DFT results

amorphous Ga-Zn oxide (Ga:Zn = 5:1), Ga atom (with a share of the trapped electrons; neighbours O at 1.84, 1.90 and 1.91 Å; nearest metal Ga at 2.44 Å; 4.29 Å from the defect) at interstitial H (charge -1; as a hydroxyl; nearest metals Ga at 2.2 Å, Zn at 2.5 Å, Ga at 2.5 Å, Ga at 2.7 Å and Ga at 3.1 Å) | DFT (r2SCAN) (remark: not checked against measurements; a learned potential made the glass; metals trap two of the electrons; includes a lasting rearrangement of the glass; without the cell's charged background, about 0.2 eV higher per unit of positive charge; with the core hole its sign may differ) | initial-state ΔBE(Ga 1s) vs. the Ga mean in the defect-free film -0.82 eV | initial-state ΔBE(Ga 1s) vs. the same atom without the defect -0.55 eV
m-HfO2, Ca-W pair (CaHf–WHf), charge -2, spin 1, about C1 symmetry, nucleus: Hf with 7 O at 2.06 to 2.25 Å, 3.41 Å from the atom with the most spin | DD-PBE0 on HSE06 geometries | Voronoi atomic spin population ρ 0.004 electrons
hydroxylated (101) face of α-cristobalite SiO2 with 4.9 OH nm⁻² present as single silanols, band of the symmetric Si-C stretch of CH3 bonded to Si (mixed with the Si-O stretch of O bonded to C and Si; motion of the slab's own bonds; one mode per cell) at the reacting site after the step O-H* + SiMe3(OMe) → O-SiMe2(OMe)* + CH4, cell area 1.6 nm² | r2SCAN+rVV10 (remark: such values missed their lab check in r2SCAN+rVV10; the product may have lower forms; less sure, as it couples to atoms that were held) | harmonic wavenumber 598 1/cm | harmonic band position after H → D exchange 558 1/cm
In-Zn-O in the amorphous phase (In:Zn at. ratio 1:1), mean spectrum of 8 random O atoms, quenched, defect-free, sample ID 5, 1 eV broadening applied, energy calibrant: measured ZnO peak | r2SCAN with half a core hole (remark: such values missed their lab check; a learned potential made the glass) | E_onset (O K-edge, σ = 0.25 Mb) 531.47 eV | O K-edge XAS intensity-weighted average energy (IWAE, 528–548 eV) 538.36 eV | 1st peak energy in O K-XANES (of 2 peaks) 533.7 eV | absorption peak position E_peak at the O K edge (peak 2 of 2) 537.9 eV
oxidative attack of H2SO5 in water on the Si–Si bond of SiF2-Si at a (100)-type edge of the hydrogen-terminated Si10 cage model of silicon, 3 extra explicit H2O, preassociated etchant at 1 mol/L, multistep oxidation | LC-ωPBE-D3(BJ)/SMD//B3LYP-D4 (remark: this method missed its lab check; the change with temperature is unreliable) | log10 of the per-bond transition state theory rate in s⁻¹ at 80 °C with 1 M preformed etchant complex -3.0 | log10 of the per-bond transition state theory rate in s⁻¹ at 130 °C with 1 M preformed etchant complex -2.3
aluminum (100) surface, bare before adsorption, with 12.6 × 10¹⁴ Br atoms/cm² adsorbed, reaction 1/2 Br2(g) → Br(surface), 1.27 nm² surface cell | RPBE//r2SCAN+rVV10 (remark: r2SCAN+rVV10 missed its lab check; a rebuilt layer, which a real surface needn't reach) | integral reaction energy at this coverage, averaged from zero coverage -1.40 eV | mean reaction energy between 9.4 nm⁻² and this coverage -1.09 eV
orthorhombic antipolar ZrO2 (space group No. 61, Pbca) containing neodymium on 6.25% of its cation sites and charge-balancing oxygen vacancies on 1.56% of its O sites, polar-phase (001) in-plane lattice, ε_∥ = -2%, this phase in its lowest-energy epitaxial orientation, single quasirandom Zr30Nd2O63 supercell | DFT (PBEsol) (remark: not checked against measurements; 4f levels left out) | calculated band gap (counting any defect levels) 3.47 eV
amorphous Ga-Zn oxide (Ga:Zn = 1:5), O atom (neighbours Zn at 1.83 Å (which has 4 O), Zn at 1.86 Å (4 O), Zn at 1.91 Å (4 O); 2.74 Å from the defect) at an O vacancy (charge +2; the missing O was bonded to 1 Ga and 2 Zn; nearest metals Ga at 2.4 Å, Zn at 2.7 Å, Zn at 2.7 Å, Zn at 2.7 Å and Zn at 2.8 Å) | LAK with a full core hole on r2SCAN geometries (remark: such values missed their lab check; a learned potential made the glass) | O K-edge onset energy relative to that of the same atom in the defect-free cell -0.28 eV | O K-edge XAS spectral centroid relative to that of the same atom in the absence of the defect 0.14 eV
the reaction AlH3(N(CH3)3)* → AlH3* + N(CH3)3* on Al/Co-terminated CoAl(110) precovered with 6.6 CO per nm², 0.91 nm² cell | rev-vdW-DF2 (remark: this method missed its lab check on clean surfaces' barriers; no saddle, and the path may rise further) | forward barrier on the proposed reaction coordinate, measured from the adsorbed reactant 1.30 eV | peak energy of the proposed reaction pathway with respect to the gaseous reactant -1.67 eV
alpha-Al2O3, Cl-Y pair (ClO–YAl), charge +2, spin 1/2, about C1 symmetry, nucleus: O with 4 Al at 1.87 to 2.01 Å, 2.47 Å from the atom with the most spin | hybrid DFT (HSE06) | oxygen-17 hyperfine interaction tensor eigenvalue closest to zero 2.92 MHz | oxygen-17 hyperfine interaction tensor eigenvalue with the middle absolute value 2.99 MHz | principal component of A(¹⁷O) with the largest absolute value -44.8 MHz | core correction A_1c to the ¹⁷O Fermi-contact hyperfine coupling 13.1 MHz
amorphous ZrO2 on amorphous Al2O3, O vacancy (charge -2; 4.2 Å into the amorphous ZrO2 from the interface; nearest its centre are Zr at 2.0 Å, Zr at 2.1 Å and O at 2.2 Å) in a stack | PBEsol on HSE06 geometries (remark: atoms' shifts narrowly missed their lab check; one small model of the interface) | initial-state contribution to the defect-induced Zr 3d binding-energy shift of an atom 3.3 Å from the defect's center -0.75 eV | initial-state contribution to the defect-induced O 1s binding-energy shift of an atom 3.3 Å from the defect's center -0.12 eV | defect-induced initial-state O 1s binding-energy shift for one atom 3.6 Å from the defect center (lower-valued of 2 site types at that distance) -0.28 eV | defect-induced ΔE_B(O 1s) (initial state, one atom 3.6 Å from the defect center, higher of 2 distinct values there) -0.16 eV | initial-state contribution to the defect-induced O 1s binding-energy shift of an atom 3.7 Å from the defect's center -0.27 eV
4H-SiC, Ga-Si pair (GaSi–SiC), 4H polytype, charge 0, Cs symmetry, local vibrational mode: the highest of 2, in a phonon gap | DFT (r2SCAN) (remark: its lab check passed, but had no case like this) | isotopic shift Δν in the harmonic approximation (³⁰Si relative to ²⁸Si at the Si atom of the defect) -10.0 1/cm